DFT results

Formula  Symmetry  Case  Functional  Remark  Result  experimental value
tetragonal Y$_4$InS$_3$  I4/mmm  -  DFT-PBEsol  -  cell volume per atom 22.5 A^3/atom  -
tetragonal Ga$_2$AlNP$_2$  I$\bar{4}$m2  (100) surface, 7.3 Å thick film  r2SCAN+D3(BJ)  -  E$_{vac}$ − E$_{CBM}$ 4.30 eV  -
YAgSSe  R-3m  -  MS1  -  calculated band gap 1.88 eV  -
stishovite (silicon dioxide)  -  (001) surface, 9.4 Å thick film  HSEsol  -  E$_{vac}$ − E$_{CBM}$ 3.49 eV  SiO2 (phase not stated): electron affinity 0.9 eV
tetragonal Fe$_2$Co$_2$Ni  I4mm  (110) surface, 3.5 Å thick film  DFT-PBEsol  -  electronic density of states near the Fermi level (within about 0.2 eV) 1.284 states/eV per atom; spin polarisation near the Fermi level -74.60 %; largest on-site spin moment 2.908 μB  -
rhombohedral Hg$_3$ZnTe$_4$  R3m  (11$\bar{2}$0) surface, 9.1 Å thick film  DFT-HSE06  -  E$_{vac}$ − E$_{CBM}$ 3.92 eV  -
rhombohedral LaYSeS  R3m  (11$\bar{2}$0) surface, 8.0 Å thick film  DFT-HSE06  doubtful: it includes the strain energy of another functional's geometry  surface energy per unit area 1.00 J m-2  -
monoclinic ZrTeSe$_4$  C2/m  -  rVV10  -  calculated largest energy gap near the Fermi level 0.448 eV; calculated electronic gap between occupied and empty levels 0.448 eV  -
hexagonal Nb$_4$AlC$_2$P  P$\bar{6}$m2  Si at the Al position (Si$_{Al}$), 1 of 4 replaced  DFT-r2SCAN  -  a-axis lattice constant 3.225 Å; unit-cell parameter c 12.51 Å; average distance from the dopant site to its 12 nearest neighbors 3.013 Å; volume change per atom -0.719 %  -
trigonal PtSbSe  P3m1  Mo at the Sb position (Mo$_{Sb}$), 1 of 9 replaced  DFT-r2SCAN  -  a-axis lattice constant 3.875 Å; unit-cell parameter c 4.981 Å; average distance from the dopant site to its 3 nearest neighbors 2.445 Å; volume change per atom -2.175 %  -
tetragonal Zr$_3$Pd$_2$In  P4/mmm  (110) surface, 8.9 Å thick film  DFT-PBEsol  -  electronic density of states near the Fermi level (within about 0.2 eV) 1.061 states/eV per atom  -
Cr$_4$Al  -  thin film exposing the (110) face, thickness ≈ 9 Å, indexed as {310} in the underlying cubic cell, V substituted for the outermost Cr  DFT-HSE06  -  electronic density of states near the Fermi level (within about 0.2 eV) 0.515 states/eV per atom  -